Simulation summary

Mg3La4Y (space group P4/mmm), strontium substitutional on yttrium, 1 in 4; r²SCAN+D3(BJ)-ATM; electronic DOS in a window of about ±0.4 eV centered on the Fermi energy: 1.122 states/eV per atom
Y2Ni2Te (space group P-6m2), neutral nickel self-interstitial, 35-atom cell; LDA; electronic DOS in a window of about ±0.4 eV centered on the Fermi energy: 0.845 states/eV per atom
Ti4Si2CN (space group P-3m1), Al substituting for Si, 1 in 8; MS-B86bl; electronic DOS in a window of about ±0.4 eV centered on the Fermi energy: 0.393 states/eV per atom
LaCo4B (space group P6/mmm), zirconium substitutional on lanthanum (18-fold site), 1 in 6; PBEsol; electronic DOS in a window of about ±0.4 eV centered on the Fermi energy: 1.135 states/eV per atom; degree of spin polarisation around E_F: -50.86 %; total spin magnetic moment of the cell: 18.66 μ_B; largest local magnetic moment (spin contribution): 1.546 μ_B